Formula  Space group  Method  Result
Cu5Sn2S7  C2  r²SCAN  Bader partial charge averaged over Cu sites 0.57 e; Bader partial charge averaged over Sn sites 1.49 e; Bader partial charge averaged over S sites -0.83 e
BaAgInSe$_3$  P2$_1$/m  r²SCAN+rVV10  conduction-band effective mass along b 0.17 m0; electron m* at 13° relative to the c axis 0.20 m0; electron effective mass at 13° from the normal to the bc plane 0.21 m0